formula, case, method, remark, result
"strontium and hafnium co-doped zinc blende GaN, 16.7 at.% Sr and 16.7 at.% Hf on the cation sublattice", "zero stress, one Ga₃₂Sr₈Hf₈N₄₈ special quasirandom structure (SQS)", r²SCAN+rVV10, -, volume per cation site 26.44 Å³
polar orthorhombic HfO₂ with Sn substituting for 6.25% of the cations, "(111) film, -2% biaxial strain, Hf₃₀Sn₂O₆₄ SQS cell, homogeneous polarization switching with polar and spacer layers interchanged", r²SCAN+rVV10, another path to the same state is lower, volume per cation site (at the transition state) 33.86 Å³; calculated band gap (at the transition state) 4.73 eV
polar Pca2₁ Hf₀.₅Zr₀.₅O₂ containing Sc on 12.5% of cation sites together with compensating O-site vacancies on 3.12% of O sites, "film constrained in plane to the (001) net of the polar phase, biaxially strained by 0%, own lowest-energy orientation, alloy modeled by one Hf₁₄Zr₁₄Sc₄O₆₂ SQS", r²SCAN+rVV10, -, volume per cation site 33.44 Å³; mean in-plane stress (positive if tensile) 0.0 GPa
wurtzite AlN co-doped with Mg (16.7% of cation sites) and Si (16.7% of cation sites), "(0001)-oriented film at -3% biaxial strain, single Al₃₂Mg₈Si₈N₄₈ special quasirandom structure, lowest unconstrained polarization-switching path found for 48 formula units", r²SCAN+rVV10, -, volume per cation site (at the transition state) 20.48 Å³; c/a ratio (at the transition state) 1.712; calculated band gap (at the transition state) 2.94 eV
antipolar orthorhombic (Pbca) HfO2 with Y on 12.5% of the cation sites and compensating vacancies on 3.12% of the O sites, "clamped to the polar phase's (001) plane at -2% biaxial strain, in its own lowest orientation, one quasi-random Hf28Y4O62 cell", r²SCAN+rVV10, -, volume per cation site 33.55 Å³; mean in-plane stress (positive if tensile) -1.9 GPa
antipolar orthorhombic (Pbca) HfO2 with C on 1.56% of the anion sites and compensating vacancies on 1.56% of the O sites, "stress-free, Hf32CO62 cell", r²SCAN+rVV10, -, volume per cation site 33.07 Å³
polar Pca2₁ Hf₀.₅Zr₀.₅O₂ containing Ba on 3.12% of cation sites together with compensating O-site vacancies on 1.56% of O sites, "(111)-oriented film at +2% biaxial strain, single Zr₁₆Hf₁₅BaO₆₃ special quasirandom structure, lowest unconstrained polarization-switching path found for 32 formula units", r²SCAN+rVV10, the saddle is unconfirmed, volume per cation site (at the transition state) 34.34 Å³; calculated band gap (at the transition state) 4.49 eV
polar orthorhombic (Pca21) Hf0.25Zr0.75O2 with Ge on 3.12% of the cation sites, "stress-free, one quasi-random Zr24Hf7GeO64 cell, uniform polarization reversal through the tetragonal structure", r²SCAN+rVV10, -, volume per cation site (at the transition state) 33.80 Å³; calculated band gap (at the transition state) 4.67 eV
polar Pca2₁ HfO₂ containing Sr on 6.25% of cation sites together with compensating O-site vacancies on 3.12% of O sites, "film constrained in plane to the (111) net of the polar phase, biaxially strained by -2%, own lowest-energy orientation, alloy modeled by one Hf₃₀Sr₂O₆₂ SQS", r²SCAN+rVV10, -, volume per cation site 33.00 Å³; mean in-plane stress (positive if tensile) -7.5 GPa
rock salt AlN with Ga on 16.7% of the cation sites and Gd on 16.7% of the cation sites, "stress-free, one quasi-random Al32Ga8Gd8N48 cell", r²SCAN+rVV10, -, volume per cation site 19.66 Å³
co-substituted layered hexagonal AlN (no buckling allowed) with Ti at a cation fraction of 8.33% and C at an anion fraction of 8.33%, "zero stress, one Al₄₄Ti₄C₄N₄₄ special quasirandom structure (SQS)", r²SCAN+rVV10, -, volume per cation site 19.85 Å³; c/a ratio 1.257
polar orthorhombic ZrO₂ (space group Pca2_1) with 6.25% of the cations replaced by Nb and 3.12% of the anions replaced by N, "no applied stress, one quasirandom Zr₃₀Nb₂O₆₂N₂ supercell, lowest-energy route found for polarity inversion of 32 f.u., path unconstrained", r²SCAN+rVV10, -, volume per cation site (at the transition state) 33.90 Å³; calculated band gap (at the transition state) 3.62 eV
polar Pca2₁ HfO₂ containing Sr on 3.12% of cation sites together with compensating O-site vacancies on 1.56% of O sites, "(001)-oriented film at +2% biaxial strain, single Hf₃₁SrO₆₃ special quasirandom structure, lowest unconstrained polarization-switching path found for 32 formula units", r²SCAN+rVV10, -, volume per cation site (at the transition state) 34.52 Å³; calculated band gap (at the transition state) 4.22 eV
antipolar orthorhombic (Pbca) HfO2 with Y on 6.25% of the cation sites and P on 6.25% of the cation sites, "stress-free, one quasi-random Hf28Y2P2O64 cell", r²SCAN+rVV10, -, volume per cation site 33.52 Å³
"lithium and phosphorus co-doped zinc blende GaN, 12.5 at.% Li and 12.5 at.% P on the cation sublattice", "zero stress, one Ga₃₆Li₆P₆N₄₈ special quasirandom structure (SQS)", r²SCAN+rVV10, -, volume per cation site 21.79 Å³
"B-Gd co-doped h-BN-like AlN (12.5% B, 12.5% Gd of cation sites), constrained to be planar", "zero stress, one Al₃₆B₆Gd₆N₄₈ special quasirandom structure (SQS)", r²SCAN+rVV10, -, volume per cation site 21.30 Å³; c/a ratio 1.278